Computed values

Task: estimate the DFT (r2SCAN) result for the (11-20) face of trigonal HfZrCSb (P-3m1, no. 164) (slab thickness = 5.1 Å).
Answer: work function 3.90 eV

Q: What does MS1 give for the (001) face of tetragonal Pd4Ni (I4/mmm, no. 139) (slab thickness = 9.3 Å)?
A: The work function is 5.00 eV.

Task: estimate the DFT (PBEsol) result for a slab model of the (10-10) surface of Pd4Cu3Ga2 (thickness ≈ 7 Å, indices referred to the ordered cell, Mn substituted for the outermost Cu).
Answer: work function 4.45 eV

Q: What does hybrid DFT (HSE06) give for the (10-10) face of trigonal Rh7Co2 (P-31m, no. 162) (slab thickness = 7.9 Å) (remark: not the ground state)?
A: The work function is 4.26 eV.

Task: estimate the hybrid DFT (HSE06) result for a slab model of the (100) surface of TiWCu (thickness ≈ 8 Å, indices referred to the ordered cell, Ni substituted for the outermost Cu).
Answer: work function 3.83 eV

Q: What does hybrid DFT (HSE06) give for a slab model of the (110) surface of OsAl (≈11 Å thick, Os → Ru substitution at the outermost Os sites)?
A: The work function is 4.86 eV.

Q: What does DFT (PBEsol) give for the (100) face of orthorhombic TiCo5 (Cmmm, no. 65) (slab thickness = 5.2 Å) (remark: doubtful)?
A: The work function is 4.59 eV.

Task: estimate the DFT (PBEsol) result for the (100) face of orthorhombic IrAsTe (Pmn21, no. 31) (slab thickness = 5.9 Å).
Answer: work function 4.94 eV

Task: estimate the DFT (r2SCAN) result for the (10-10) surface of Sr2RuGa3 (P63/mmc) (14.9 Å film).
Answer: work function 2.24 eV

Q: What does hybrid DFT (HSE06) give for the (11-20) surface of MgScAu2Si2 (P-6m2) (6.3 Å film)?
A: The work function is 4.28 eV.

Task: estimate the rev-vdW-DF2 result for the (100) face of tetragonal LaScP (I4/mmm, no. 139) (slab thickness = 4.2 Å).
Answer: work function 2.93 eV

Task: estimate the hybrid DFT (HSE06) result for the (010) face of orthorhombic Mn6Rh5Pd (Cmmm, no. 65) (slab thickness = 12.7 Å).
Answer: work function 4.38 eV

Q: What does DFT (r2SCAN) give for the (100) face of orthorhombic Mg2InBi (Pmmn, no. 59) (slab thickness = 13.3 Å) (remark: doubtful: the cells may differ in a second way, such as a distortion that only some of them made, so their differences needn't come from the stated change)?
A: The work function is 3.82 eV.

Q: What does DFT (r2SCAN) give for the (101) face of tetragonal Ag4CuZn5 (P4/mmm, no. 123) (slab thickness = 11.5 Å)?
A: The work function is 4.29 eV.

Task: estimate the DFT (r2SCAN) result for the (100) surface of ZrSbSe (Immm) (9.4 Å film).
Answer: work function 4.08 eV

Q: What does mBEEF give for the (11-20) surface of HfZrCS (R3m) (10.1 Å film)?
A: The work function is 3.61 eV.

Q: What does DFT (r2SCAN) give for the (0001) surface of ScPt3Ga3 (R-3) (11.7 Å film)?
A: The work function is 2.93 eV.

Q: What does DFT (PBEsol) give for the (010) face of orthorhombic Hf3Pt2PdZnIn2 (Amm2, no. 38) (slab thickness = 6.4 Å)?
A: The work function is 4.36 eV.

Task: estimate the optB86b-vdW result for the (110) face of cubic ScHfRuCo (F-43m, no. 216) (slab thickness = 8.9 Å).
Answer: work function 4.35 eV

Task: estimate the r2SCAN+rVV10 result for the (010) face of monoclinic LaCoAl (P21/c, no. 14) (slab thickness = 8.8 Å).
Answer: work function 3.31 eV

Task: estimate the DFT (r2SCAN) result for a (110) film of Ca3Mg2Al (about 11 Å thick, with Ba for the outermost Ca).
Answer: work function 2.22 eV

Q: What does vdW-DF2 give for the (11-20) face of hexagonal Co3PdNi2 (P-6m2, no. 187) (slab thickness = 5.1 Å)?
A: The work function is 4.91 eV.

Q: What does hybrid DFT (HSE06) give for a slab model of the (001) surface of NiCu3 (~13 Å slab cut parallel to the {10-10} planes of the hexagonal parent structure)?
A: The work function is 4.56 eV.

Q: What does DFT (PBEsol) give for the (110) face of tetragonal Y4ScCu5 (P4/mmm, no. 123) (slab thickness = 4.8 Å)?
A: The work function is 3.23 eV.

Q: What does vdW-DF3-opt2 give for a 2D form of monoclinic Hf2Zr3Se4Te6 (Cm, no. 8) (1 monolayer)?
A: The work function is 5.08 eV.

Q: What does SOGGA give for the (11-20) face of hexagonal GdCuGe (P63/mmc, no. 194) (slab thickness = 8.4 Å)?
A: The work function is 3.76 eV.

Task: estimate the DFT (r2SCAN) result for the (110) face of cubic La2RuPd (Fm-3m, no. 225) (slab thickness = 10.1 Å).
Answer: work function 2.85 eV

Task: estimate the HISS+SOC result for the (110) face of cubic HgSnBi2 (Fm-3m, no. 225) (slab thickness = 13.5 Å).
Answer: work function 4.11 eV

Q: What does DFT (PBEsol) give for the (001) face of tetragonal Sc4BBi2 (I4/mmm, no. 139) (slab thickness = 22.4 Å)?
A: The work function is 3.05 eV.

Task: estimate the DFT (LDA) result for the (100) face of tetragonal ScCoBN (P4/nmm, no. 129) (slab thickness = 6.6 Å).
Answer: work function 4.31 eV

Task: estimate the AM05 result for the (100) face of tetragonal MgMnPd6 (I4mm, no. 107) (slab thickness = 7.8 Å).
Answer: work function 4.48 eV

Task: estimate the DFT (PBEsol) result for the (100) face of orthorhombic LaRu2GeN (Cmcm, no. 63) (slab thickness = 7.9 Å).
Answer: work function 3.85 eV